DFT results

| Formula | Case | Method | Remark | Result |
|---|---|---|---|---|
| Zr/1T-SnS2 monolayer with one upper-face S monovacancy (one Zr atom, no substrate) | activated state for permeation through the membrane | r²SCAN+rVV10 | the highest hop lies on one face, not in the crossing | atom height above the monolayer mid-plane 2.11 Å; QTAIM charge of Zr 1.61 e; Zr magnetic moment (Hirshfeld) 0.00 μB; M_tot 0 μB; d_min(Zr–S) 2.43 Å; d_min(Zr–Sn) 2.79 Å |
| one Sn atom on free-standing monolayer 1H-WS2 with O in place of one S of the upper face | where it lands from above | r²SCAN+rVV10 | this method missed its lab check | atom height above the monolayer mid-plane 3.40 Å |
| lone rhodium adatom on suspended monolayer 1H-MoTe2 with one oxygen dopant replacing an Te atom of the upper face | activated state for permeation through the membrane | r²SCAN+rVV10 | - | atom height above the monolayer mid-plane -2.26 Å; QTAIM charge of Rh -0.41 e; Rh magnetic moment (Hirshfeld) 0.24 μB; M_tot 1 μB; d_min(Rh–Mo) 2.42 Å; d_min(Rh–Te) 2.44 Å |
| lone Pd atom on a substrate-free h-BN monolayer having a single vacancy at an N site | at its adsorption site for approach from above | r²SCAN+rVV10 | this method missed its lab check | atom height above the monolayer mid-plane 1.52 Å |
| one Ta atom on a free-standing trigonal-prismatic (1H) MoS2 monolayer missing one S atom from its upper face | at its adsorption site for approach from above | r²SCAN+rVV10 | this method missed its lab check | atom height above the monolayer mid-plane 1.93 Å |
| one Sb atom on free-standing monolayer 1H-MoTe2 with O in place of one Te of the upper face | where it lands from below | r²SCAN+rVV10 | this method missed its lab check | atom height above the monolayer mid-plane -4.52 Å |
| Au/1T-PtSe2 monolayer with one upper-face Se monovacancy (one Au atom, no substrate) | adatom binding site reached from the lower side | r²SCAN+rVV10 | this method missed its lab check | atom height above the monolayer mid-plane -3.05 Å |
| isolated Al atom on substrate-free single-layer h-BN with a 21.8° misorientation tilt boundary of pentagons and heptagons having homonuclear N-N bonds | at its adsorption site for approach from above | r²SCAN+rVV10 | this method missed its lab check | atom height above the monolayer mid-plane 2.37 Å |